Formula & Symmetry & Theory & CBM effective mass [m₀] \\
\hline
Zn$_{3}$K$_{2}$SiAs$_{4}$ & No. 21 & HSE06 with spin-orbit coupling where it matters, over all directions & 0.26 \\